transition-state theory on r²SCAN+rVV10 gives the reaction HfCp(NMe2)3 → C11H22HfN3* + H* (by C-H scission; HfCp(NMe2)3 = (cyclopentadienyl)tris(dimethylamido)hafnium) at a full inhibitor layer of 1,3-dimethylimidazol-2-ylidene (bound by IMe → C5H7N2* + ½ H2; 3.8 per nm²), less one molecule per cell, on bare Ru(0001) (1.57 nm² cell, gas at 10 Pa) (remark: not checked against measurements; a product has no bond to the surface, and might desorb; with estimated vibrations) a log10 of the reverse rate constant in s⁻¹ (250 °C) of 8.9.

transition-state theory on rev-vdW-DF2//r²SCAN+rVV10 predicts that the reaction Al(iBu)3 → Al(iBu)2* + iBu* (Al(iBu)3 = triisobutylaluminium) on clean W(110) (cell footprint 1.48 nm², gas pressure set to 10 Pa) (remark: this method missed its lab check on sticking probabilities) has a log10 of the reverse rate constant in s⁻¹ (250 °C) of 5.7 and a log10 of the reaction probability per collision (250 °C) of 0.0.

transition-state theory on rev-vdW-DF2//r²SCAN+rVV10 gives the reaction RuO4 → RuO3* + O* at a full inhibitor layer of benzotriazole (bound by benzotriazole → C6H4N3* + ½ H2; 5.0 per nm²), less one molecule per cell, on bare TiN(100) (1.78 nm² cell, gas at 10 Pa) (remark: not checked against measurements; from a constrained structure, not a true saddle; the rate leaves out the wait in a deeper state, so may be far too fast; the top may be a constrained point on the way into the layer; with estimated vibrations) a log10 of the reverse rate constant in s⁻¹ (250 °C) of -26.4 and a log10 of the reaction probability per collision (250 °C) of -9.6.